Q: What does r2SCAN+rVV10 shifted to the HSE06 gap give for AgBr$_{5}$CaNa$_{2}$ in Cmc2$_{1}$, orthorhombic?
A: The a-axis refractive index at 589 nm is 1.80, the refractive index n$_{b}$ at 589 nm is 1.82 and the refractive index along the c axis at 589 nm is 1.82.

Q: What does r2SCAN shifted to the HSE06 gap give for Ir$_{4}$RaS$_{8}$ in C2/m, monoclinic?
A: The refractive index n$_{b}$ at 589 nm is 3.79, the n(589 nm) at 7° from c is 3.80 and the index of refraction at 589 nm approximately perpendicular to the bc-plane is 4.10.

Q: What does r2SCAN+rVV10 shifted to the HSE06 gap give for Br$_{3}$Cu$_{2}$Tl in Cmcm, orthorhombic?
A: The a-axis refractive index at 589 nm is 2.23, the refractive index n$_{b}$ at 589 nm is 2.18 and the refractive index along the c axis at 589 nm is 2.29.

Q: What does r2SCAN+rVV10 shifted to the HSE06 gap give for AuBaGdTe$_{3}$ in Cmcm, orthorhombic?
A: The a-axis refractive index at 589 nm is 3.51, the refractive index n$_{b}$ at 589 nm is 3.47 and the refractive index along the c axis at 589 nm is 3.67.

Q: What does r2SCAN shifted to the HSE06 gap give for CdF$_{6}$K$_{2}$Li$_{2}$ in C2/m, monoclinic?
A: The refractive index n$_{b}$ at 589 nm is 1.40, the n (λ = 589 nm, E at 6° to a) is 1.41 and the 589 nm index of refraction with vibration direction nearly normal to (001) is 1.42.

Q: What does r2SCAN+rVV10 shifted to the HSE06 gap give for Cs$_{3}$O$_{2}$Pt in Pnnm, orthorhombic?
A: The a-axis refractive index at 589 nm is 1.86, the refractive index n$_{b}$ at 589 nm is 1.98 and the refractive index along the c axis at 589 nm is 1.89.

Q: What does r2SCAN shifted to the HSE06 gap give for As$_{2}$BaCs$_{3}$O$_{8}$ in C2/m, monoclinic?
A: The refractive index n$_{b}$ at 589 nm is 1.70, the n(589 nm) at 21° from c is 1.72 and the n (λ = 589 nm, E at 29° to a) is 2.48.

Task: estimate the r2SCAN shifted to the HSE06 gap result for C$_{3}$S$_{3}$Sc$_{2}$Y$_{4}$ in C2/c, monoclinic.
Answer: a-axis refractive index at 589 nm 3.22, refractive index n$_{b}$ at 589 nm 3.23 and n(589 nm, E ⊥ ab) 3.61

Task: estimate the r2SCAN+rVV10 shifted to the HSE06 gap result for AuBiCl$_{6}$K$_{2}$ in P1, triclinic.
Answer: n(589 nm) at 13° from c 1.86, n (λ = 589 nm, E at 62° to a) 1.89 and RI at 589 nm (vibration direction 30° from b) 1.97

Q: What does r2SCAN+U shifted to the HSE06 gap give for DyMn$_{2}$O$_{5}$ in Pbam, orthorhombic?
A: The a-axis refractive index at 589 nm is 2.25, the refractive index n$_{b}$ at 589 nm is 2.39 and the refractive index along the c axis at 589 nm is 2.43.

Task: estimate the r2SCAN+U shifted to the HSE06 gap result for V(PO4)F in P-1.
Answer: n (λ = 589 nm, E at 60° to a) 1.85, RI at 589 nm (vibration direction 15° from b) 2.06 and n (λ = 589 nm, E at 30° to a) 2.15

Q: What does r2SCAN+rVV10 shifted to the HSE06 gap give for Cs$_{3}$NpSe$_{8}$Y$_{3}$ in R$\bar{3}$m, rhombohedral?
A: The real part of the refractive index at 589 nm with the electric field perpendicular to c is 2.44 and the refractive index along the c axis at 589 nm is 2.24.

Q: What does r2SCAN shifted to the HSE06 gap give for La$_{6}$O$_{12}$U in R$\bar{3}$, rhombohedral?
A: The real part of the refractive index at 589 nm with the electric field perpendicular to c is 2.04 and the refractive index along the c axis at 589 nm is 2.00.

Task: estimate the r2SCAN shifted to the HSE06 gap result for Bi$_{3}$InO$_{6}$ in R$\bar{3}$, rhombohedral.
Answer: real part of the refractive index at 589 nm with the electric field perpendicular to c 2.42 and refractive index along the c axis at 589 nm 2.31

Q: What does r2SCAN shifted to the HSE06 gap give for K2Ag2NpS4 in C2/m?
A: The 589 nm index of refraction with vibration direction nearly normal to (001) is 2.34, the refractive index n$_{b}$ at 589 nm is 2.59 and the n (λ = 589 nm, E at 10° to a) is 2.91.

Task: estimate the r2SCAN+U shifted to the HSE06 gap result for Li4CoMnO6 in C2.
Answer: n(589 nm) at 4° from c 2.31, index of refraction at 589 nm approximately perpendicular to the bc-plane 2.54 and refractive index n$_{b}$ at 589 nm 2.58

Task: estimate the r2SCAN+rVV10 shifted to the HSE06 gap result for Rb3KCu2Sb2 in Pm.
Answer: n (λ = 589 nm, E at 31° to a) 2.64, n(589 nm) at 49° from c 3.15 and refractive index n$_{b}$ at 589 nm 3.17

Q: What does r2SCAN+rVV10 shifted to the HSE06 gap give for Ca$_{3}$PbPo$_{4}$ in Pmmm, orthorhombic?
A: The a-axis refractive index at 589 nm is 3.58, the refractive index n$_{b}$ at 589 nm is 4.65 and the refractive index along the c axis at 589 nm is 3.55.

Q: What does r2SCAN+U shifted to the HSE06 gap give for triplite (manganese(II) phosphate fluoride)?
A: The n (λ = 589 nm, E at 17° to a) is 1.67, the refractive index n$_{b}$ at 589 nm is 1.68 and the n(589 nm) at 13° from c is 1.69.

Task: estimate the r2SCAN+U+rVV10 shifted to the HSE06 gap result for nickel dioxide (NiO$_{2}$) in P6$_{3}$mc, hexagonal.
Answer: real part of the refractive index at 589 nm with the electric field perpendicular to c 3.61 and refractive index along the c axis at 589 nm 2.80

Q: What does r2SCAN+rVV10 shifted to the HSE06 gap give for MgRb$_{2}$Se$_{4}$Sn in I$\bar{4}$2m, tetragonal?
A: The real part of the refractive index at 589 nm with the electric field perpendicular to c is 2.31 and the refractive index along the c axis at 589 nm is 2.49.

Q: What does r2SCAN+U+rVV10 shifted to the HSE06 gap give for Cl$_{5}$MnPbRb in C2/c, monoclinic?
A: The index of refraction at 589 nm approximately perpendicular to the bc-plane is 1.79, the n(589 nm) at 6° from c is 1.81 and the refractive index n$_{b}$ at 589 nm is 1.82.

Task: estimate the r2SCAN+rVV10 shifted to the HSE06 gap result for Cs$_{2}$PaS$_{6}$U$_{2}$ in C2/m, monoclinic.
Answer: refractive index n$_{b}$ at 589 nm 1.83, n (λ = 589 nm, E at 6° to a) 1.91 and 589 nm index of refraction with vibration direction nearly normal to (001) 2.23

Task: estimate the r2SCAN shifted to the HSE06 gap result for As$_{2}$BaLi$_{2}$ in I4/mmm, tetragonal.
Answer: real part of the refractive index at 589 nm with the electric field perpendicular to c 3.24 and refractive index along the c axis at 589 nm 3.71